Calculated properties

Task: estimate the PBEsol on r²SCAN+rVV10 geometries result for a freestanding (110)-oriented tetragonal HfO<sub>2</sub> (P42/nmc) thin film with a thickness of 3 cation layers (indexed with a = 3.6 Å, b = 3.6 Å, c = 5.2 Å, no adsorbates) (remark: not checked against measurements; the film left that phase as it relaxed, and what it became depends on the search).
Answer: slab energy in excess of the bulk crystal divided by the total area of both surfaces 1.355 J m⁻², energy difference E − E<sub>m</sub> (m: bulk monoclinic P21/c phase) 867.9 meV per cation and absolute vacuum-level difference between the two surfaces 0.01 eV

Q: What does HSE06 on r²SCAN+rVV10 geometries give for a free-standing (001) film of 6 cation layers cut from polar orthorhombic (Pca21) ZrO2 (polar axis c, in-plane lattice relaxed, with areas as cut, bare, faces named by its polarization as cut) (remark: not checked against measurements; the film left that phase as it relaxed, and what it became depends on the search)?
A: The slab energy in excess of the bulk crystal divided by the total area of both surfaces is 0.761 J m⁻², the energy difference E − E<sub>m</sub> (m: bulk monoclinic P21/c phase) is 273.9 meV per cation and the vacuum level on the side the polarization points toward minus that on the opposite side is 0.01 eV.

Task: estimate the one-shot HSE06 on r²SCAN+rVV10 orbitals and geometries result for a freestanding (111)-oriented Hf<sub>0.5</sub>Zr<sub>0.5</sub>O<sub>2</sub> thin film 2 cation layers thick, cut from the ferroelectric orthorhombic Pca2_1 phase (polar c axis, layer-by-layer Hf/Zr ordering, no adsorbates) (remark: not checked against measurements; includes the effect of the field from its faces' net charge).
Answer: slab energy in excess of the bulk crystal divided by the total area of both surfaces 1.189 J m⁻² and energy difference E − E<sub>m</sub> (m: bulk monoclinic P21/c phase) 907.9 meV per cation